Formula; Symmetry; Method; Remark; Result
Tb2Al3Si2; C2/m; r2SCAN; metallic, and in good metals electrons carry most of the heat; "K/G 1.30; longitudinal wave velocity 5.77 km/s; transverse sound velocity 3.56 km/s; average speed of sound 3.92 km/s; Debye temperature TD 437 K; κ_min 1.0 W m-1 K-1"
Ca3Ga4Ge2; C2/m; r2SCAN; -; volume 22 Å3/atom
HfRuPdGa; I-4m2; r2SCAN; -; "closest Hf–Pd contact distance 2.74 angstrom; closest Hf–Ru contact distance 2.74 angstrom; closest Ru–Ga contact distance 2.74 angstrom"
Ca3YIn4; P4/mmm; r2SCAN; -; volume 28 Å3/atom
Y3MgAu2; P4/mmm; r2SCAN; -; ρλ product along the least favorable axis 14.6 ×10⁻¹⁶ Ω m²
Sr2NiCuSn4; Amm2; r2SCAN; -; density of states at the Fermi level 0.39 per eV per atom
YHf4Zn5; P4/mmm; r2SCAN; -; "absorptive part of the interband relative permittivity at 3 eV 14; absorptive part of the interband relative permittivity at 5 eV 7.2"
Hf2CoIr2CuGa2; P-4m2; r²SCAN + spin-orbit coupling; -; "Co orbital moment for magnetization along the c axis 0.046 μ_B; orbital magnetic moment of cobalt with spins along the a axis 0.047 μ_B"
BaCo2B2; I4/mmm; r2SCAN; -; "n(Ba 5p) per atom summed over filled states 5.9; occupied Ba 5p band centre relative to EF -13.63 eV; n(Co 3d) per atom summed over filled states 7.9; occupied Co 3d band centre relative to EF -2.22 eV; n(B 2p) per atom summed over filled states 2.7; occupied B 2p band centre relative to EF -3.19 eV"
Li2NiSi3; P6_3/mmc; r2SCAN; -; "λ_dip (reflectance) 480 nm; reflectance at the local minimum of the reflection spectrum 55 %"
Fr2KZrOF5; I4mm; r2SCAN; -; "abs(CQ) for O 2.77 MHz; highest NQR transition frequency for O 0.832 MHz"
Ag5In2O6; P-31m; r2SCAN; metallic, and in good metals electrons carry most of the heat; "K/G 6.18; longitudinal wave velocity 4.42 km/s; transverse sound velocity 1.61 km/s; average speed of sound 1.83 km/s; Debye temperature TD 226 K; κ_min 0.73 W m-1 K-1"
BaZnPb; P6_3/mmc; r2SCAN; -; "absorptive part of the interband relative permittivity at 0.5 eV 14; absorptive part of the interband relative permittivity at 0.75 eV 14; absorptive part of the interband relative permittivity at 1 eV 18; absorptive part of the interband relative permittivity at 1.25 eV 33; absorptive part of the interband relative permittivity at 1.5 eV 30; absorptive part of the interband relative permittivity at 2 eV 12"
Pd2PtBi4; C2/m; r²SCAN+rVV10; -; "closest Pd–Bi contact distance 2.74 angstrom; closest Pt–Bi contact distance 2.80 angstrom"
Ca3OSe2; C2/c; r2SCAN; -; bulk modulus 49.9 GPa
BaCa(CO3)2; P2_1/m; r2SCAN; -; energy separation between the two highest valence bands 0.12 eV